Calculated properties

orthorhombic U2NiKS4 (space group Cmcm, #63)
functional: r2SCAN meta-GGA
theoretical band gap: 0.0 eV

trigonal MgErRbCl6 (space group P-31c, #163)
functional: r²SCAN+rVV10
formation energy: -2.5 eV per atom

monoclinic Al3AsSe3 (space group Cm, #8)
functional: r²SCAN+SOC
valence spin splitting: 0.00 meV
conduction spin splitting: 0.00 meV

Sc5Cr2C7 (space group Cmmm)
functional: r2SCAN meta-GGA
elastic constant (C11): 384 GPa
elastic constant (C12): 67.9 GPa
elastic constant (C13): 35.6 GPa
elastic constant (C22): 325 GPa
elastic constant (C23): 82.4 GPa
elastic constant (C33): 313 GPa

TeSeO (space group P21/m)
functional: r²SCAN+rVV10 shifted to the HSE06 gap
refractive index at 589 nm (at 39° from a): 2.69
refractive index at 589 nm (at 45° from c): 4.01
refractive index at 589 nm (along b): 4.24

tetragonal Ni2MgSc2 (space group P4/mbm, #127)
functional: r2SCAN meta-GGA
interband ε2 (0.5 eV): 92
interband ε2 (0.75 eV): 59
interband ε2 (1 eV): 36
interband ε2 (1.25 eV): 29
interband ε2 (1.5 eV): 20
interband ε2 (2 eV): 14

hexagonal SnNbScC (space group P63mc, #186)
functional: r2SCAN meta-GGA
states at Fermi level with spin-orbit coupling: 0.41 per eV per atom

Ca3Ag2Au (space group P4/mmm)
functional: r2SCAN meta-GGA
interband ε2 (0.5 eV): 10
interband ε2 (0.75 eV): 4.2
interband ε2 (1 eV): 3.3
interband ε2 (1.25 eV): 3.6
interband ε2 (1.5 eV): 6.1
interband ε2 (2 eV): 6.7

rhombohedral Y2NS (space group R3m, #160)
functional: r2SCAN meta-GGA
nearest neighbours (Y–N): 2.40 Å
nearest neighbours (Y–S): 2.81 Å

tetragonal PdY2BaO5 (space group P4/mbm, #127)
functional: r2SCAN meta-GGA
mean Bader charge (Ba): 1.54 e
mean Bader charge (Y): 2.20 e
mean Bader charge (Pd): 0.74 e
mean Bader charge (O): -1.33 e

Cu3SnS4 (space group I-42m)
functional: r2SCAN meta-GGA
field gradient Vzz (Sn): -0.20 ×10²¹ V/m²
field gradient's asymmetry (Sn): 0.00
field gradient Vzz (S): 10.6 ×10²¹ V/m²
field gradient's asymmetry (S): 0.02
quadrupole coupling size (S): 17.8 MHz
highest NQR line (S): 8.88 MHz

cubic Cs2CoF6 (cesium hexafluorocobaltate(IV)) (space group Fm-3m, #225)
functional: r²SCAN+U
gap slope with pressure: -61.9 meV/GPa
theoretical gap slope with log volume: 1.20 eV
theoretical least direct gap slope with log volume: 1.01 eV
log moment slope with log volume: 0.10
hydrostatic bulk modulus: 19.4 GPa